compound  symmetry  system  functional  remark  result
IrO2  P42/mnm  interstitial H, most stable site, H next to 1 O  r2SCAN  rough, from a coarse k-mesh  relaxation volume 3.3 Å³
clean (111) surface of rhodium  -  S atom (bonded to 4 F, and to 2 Rh of the surface) of intact adsorbed SF4, adsorbed at a surface density of 1.01 × 10¹⁴ per cm²  RPBE ΔSCF on r²SCAN+rVV10 geometries  not checked against measurements  core-level S 2p3/2 binding-energy shift (relative to S bonded to 4 F in gaseous SF4, after adding the adsorbate-free surface's work function) -5.37 eV
dissociative attachment of a free electron to SiH3O (gas phase, products Si(O)H2⁻ and H)  -  parent molecule: siloxy radical  ωB97M-V//ωB97X-D3(BJ)  not checked against measurements  thermochemical threshold energy at 0 K 0.55 eV
amorphous InGaZnO_x (In/Ga/Zn molar ratio 2/1/2)  -  In atom (bonded to 5 O; to 6 O without the defect; 2.50 Å from the defect) at an O vacancy holding one H (charge +1; as H on metal; the missing O was bonded to 3 In and 1 Ga; nearest metals Ga at 1.9 Å, In at 2.2 Å, In at 2.4 Å, In at 2.5 Å and Ga at 3.4 Å)  r2SCAN  not checked against measurements; a learned potential made the glass; without the cell's charged background, about 0.2 eV higher per unit of positive charge; with the core hole its sign may differ  initial-state In 1s binding-energy shift (relative to its element's mean in the defect-free film) 0.10 eV; initial-state In 1s binding-energy shift (relative to the same atom without the defect) 0.17 eV
H-covered GaN(000-1)  -  neutral Mg atom on Ga's site, H on three top atoms in four, 1.05 nm² cell  rev-vdW-DF2//r²SCAN+rVV10  r2SCAN+rVV10 missed its lab check; may include the trapping of the dopant's carrier; the polar slab has an unscreened field  segregation energy from the sixth atomic layer to the second atomic layer (negative if favourable) -0.30 eV; segregation energy from the sixth atomic layer to the fourth atomic layer (negative if favourable) -0.03 eV
reactant complex of the gas-phase reaction Si(CH3)2(N(CH3)2)2 + Si(OH)2(OSiH3)2 → Si(CH3)2(N(CH3)2)(OSi(OH)(OSiH3)2) + HN(CH3)2  -  singlet; second reactant: a molecular model of a geminal silanol; surface modeled: silica  ωB97X-D3(BJ)  -  entropy at 298 K and 1 bar relative to the separated reactants -228.6 J/(mol K); total Hirshfeld charge on the first reactant's atoms 0.25 e
ZrSiO4  I41/amd  P on Zr's site  r²SCAN with HSE06 band edges  a charge may not be stable; an unsure finite-size correction; the carriers may be the host's own; the host's gap may be too narrow; this method missed its lab check  transition level above valence band (-2/-3) 6.24 eV; transition level below conduction band (-2/-3) 0.21 eV
gaseous CF3CH2OH  -  name: 2,2,2-trifluoroethanol  binary-encounter-Bethe (BEB) theory on Hartree-Fock orbitals with an ωB97M-V threshold  not checked against measurements  electron-impact ionization rate coefficient (Maxwellian electrons, kT = 2 eV) 3.4e-17 m³/s; electron-impact ionization rate coefficient (Maxwellian electrons, kT = 3 eV) 4.2e-16 m³/s; electron-impact ionization rate coefficient (Maxwellian electrons, kT = 5 eV) 4.1e-15 m³/s; electron-impact ionization rate coefficient (Maxwellian electrons, kT = 10 eV) 3.2e-14 m³/s